compound	symmetry	method	result
cubic CrCo3S4	P-43m	optB88-vdW	average volume per atom 16.8 Å³/atom
Ta4Mo3	I4mm	PET-OMAD-S (machine-learned potential)	Debye characteristic temperature from elastic data 272.9 K
orthorhombic Sr4Cd3Ga	Pmm2	HISS	calculated E_g 0.00 eV
tetragonal V7Mo	P4/mmm	DFT-PBEsol	average volume per atom 13.2 Å³/atom